First-principles data

Q: What does ωB97X-D3(BJ) give for the reactant complex of the gas-phase protolysis NbI5 + CH3CH(CH3)OH → Nb(CH3CH(CH3)O)I4 + HI (singlet)?
A: The scissile Nb–I bond distance is 2.69 Å, the niobium-iodine bond order from Mayer analysis for the bond that the reaction breaks is 1.18, the scissile H–O bond distance is 0.97 Å, the hydrogen-oxygen bond order from Mayer analysis for the bond that the reaction breaks is 0.92, the d(Nb–O) for the bond formed by the reaction is 2.30 Å and the Mayer bond order of the Nb–O bond formed in the reaction is 0.26.